TaK₂RbSe₄ (I4̄2m) was studied in N12, where its formation energy equals -0.98 eV/atom.

Within GGA-PBEsol, Al₃Mo₄Ti (I4/mmm) is found to have a formation energy of -0.10 eV/atom.

Within GGA-PBEsol, SnAl₆ZnN₈ (P4̄2m) is found to have a formation energy of -1.06 eV/atom.

Cd₄BeMgSe₂Te₄ (C2) was studied in GGA-PBEsol, where its hole mass (harmonic mean over directions) equals 0.220 m_e, its shear modulus (Hill average) equals 16.50 GPa, its Young's modulus (Hill average) equals 44.21 GPa, its highest zone-centre vibration of the computed cell equals 426.7 cm⁻¹, its energy of mixing from BeCd2SeTe2 and MgCd2SeTe2 in the Imm2 structure equals -11.54 meV/atom and its Poisson's ratio (Hill average) equals 0.340.